DFT results

amorphous In-Ga-Zn oxide (In:Ga:Zn = 1:4:1), Ga atom (bonded to 4 O at 1.83 to 1.91 Å) (the 2nd highest in coupling of 3 such), defect-free, quenched sample 8 by HSE06 on r²SCAN geometries (remark: such values missed their lab check; a learned potential made the glass) → quadrupole coupling C_Q of ⁷¹Ga 11.3 MHz
amorphous-phase Ga₂O₃, Ga atom (bonded to 4 O; 3.81 Å from the defect) at an O vacancy holding one H (charge +1; as H on metal; the missing O was bonded to 3 Ga; nearest metals Ga at 1.9 Å, Ga at 2.0 Å, Ga at 2.4 Å, Ga at 2.8 Å and Ga at 3.6 Å) by r2SCAN (remark: such values missed their lab check; a learned potential made the glass) → quadrupole coupling C_Q of ⁷¹Ga 28.2 MHz, field-gradient asymmetry η 0.71
amorphous Ga-Zn-O with Ga:Zn = 5:1, Ga atom (bonded to 4 O at 1.80 to 1.91 Å), pristine, quenched model 6 by r2SCAN (remark: such values missed their lab check; a learned potential made the glass) → quadrupole coupling C_Q of ⁷¹Ga -9.5 MHz, field-gradient asymmetry η 0.31
amorphous In-Ga-O with In:Ga = 1:5, Ga atom (bonded to 5 O; 3.37 Å from the defect) at an O vacancy holding one H (charge -1; as H on metal; the missing O was bonded to 1 In and 2 Ga; nearest metals Ga at 1.7 Å, In at 1.9 Å, Ga at 2.1 Å, Ga at 3.1 Å and Ga at 3.6 Å) by LAK on r²SCAN geometries (remark: such values missed their lab check; a learned potential made the glass; metals trap two of the electrons, and in HSE06 such forms are almost never as stable as charge +1) → quadrupole coupling C_Q of ⁷¹Ga -11.7 MHz
amorphous In-Ga-O with In:Ga = 1:2, Ga atom (bonded to 5 O at 1.87 to 2.10 Å), pristine, quenched model 7 by r2SCAN (remark: such values missed their lab check; a learned potential made the glass) → quadrupole coupling C_Q of ⁷¹Ga -20.9 MHz, field-gradient asymmetry η 0.25
amorphous In-Ga-O with In:Ga = 2:1, Ga atom (bonded to 6 O; to 5 O without the defect; 2.52 Å from the defect) at an O vacancy holding two H (charge +2; as one H on metal and a hydroxyl; the missing O was bonded to 1 In and 2 Ga; nearest metals Ga at 1.8 Å, Ga at 2.0 Å, In at 2.6 Å, In at 3.3 Å and In at 3.3 Å) by r2SCAN (remark: such values missed their lab check; a learned potential made the glass; includes a lasting rearrangement of the glass) → quadrupole coupling C_Q of ⁷¹Ga 24.0 MHz, field-gradient asymmetry η 0.19
amorphous Ga-Zn-O with Ga:Zn = 1:2, Ga atom (bonded to 4 O at 1.79 to 1.99 Å), pristine, quenched model 6 by HSE06 on r²SCAN geometries (remark: such values missed their lab check; a learned potential made the glass) → quadrupole coupling C_Q of ⁷¹Ga 29.7 MHz
amorphous Ga-Zn oxide (Ga:Zn = 2:1), Ga atom (bonded to 4 O; 3.65 Å from the defect) at interstitial H (charge +1; as a hydroxyl; nearest metals Ga at 2.4 Å, Zn at 2.5 Å, Zn at 2.6 Å, Ga at 2.8 Å and Ga at 3.1 Å) by r2SCAN (remark: such values missed their lab check; a learned potential made the glass) → quadrupole coupling C_Q of ⁷¹Ga -16.3 MHz, field-gradient asymmetry η 0.48
amorphous Ga-Zn-O with Ga:Zn = 1:1, Ga atom (bonded to 4 O; 3.82 Å from the defect) at an O vacancy holding one H (charge +1; as H on metal; the missing O was bonded to 2 Ga and 1 Zn; nearest metals Ga at 1.8 Å, Zn at 2.1 Å, Ga at 2.8 Å, Zn at 2.9 Å and Ga at 3.2 Å) by r2SCAN (remark: such values missed their lab check; a learned potential made the glass) → quadrupole coupling C_Q of ⁷¹Ga -13.1 MHz, field-gradient asymmetry η 0.80
InGaZnO₄ quenched into the amorphous state at 270 K ps⁻¹, Ga atom (bonded to 4 O; 3.48 Å from the defect) at an O vacancy with one H 4.0 Å away (charge -1; as H on metal; the missing O was bonded to 2 In and 1 Ga; the metals nearest to the vacant site are Zn at 1.7 Å, In at 2.0 Å, In at 2.5 Å, Zn at 3.0 Å and Ga at 3.5 Å) by LAK on r²SCAN geometries (remark: such values missed their lab check; a learned potential made the glass; it may ionize in a larger cell; metals trap two of the electrons, and in HSE06 such forms are almost never as stable as charge +1) → quadrupole coupling C_Q of ⁷¹Ga 19.3 MHz
amorphous Ga-Zn-O with Ga:Zn = 1:5, Ga atom (bonded to 4 O; 3.60 Å from the defect) at an O vacancy with one H 2.3 Å away (charge -1; as H on metal; the missing O was bonded to 2 Ga and 1 Zn; the metals nearest to the vacant site are Ga at 1.6 Å, Ga at 1.8 Å, Zn at 2.5 Å, Zn at 2.9 Å and Zn at 3.3 Å) by HSE06 on r²SCAN geometries (remark: such values missed their lab check; a learned potential made the glass; metals trap two of the electrons, and in HSE06 such forms are almost never as stable as charge +1) → quadrupole coupling C_Q of ⁷¹Ga -16.0 MHz
amorphous In-Ga oxide (In:Ga = 1:1), Ga atom (bonded to 6 O at 1.90 to 2.17 Å), defect-free, quenched sample 5 by HSE06 on r²SCAN geometries (remark: such values missed their lab check; a learned potential made the glass) → quadrupole coupling C_Q of ⁷¹Ga 11.3 MHz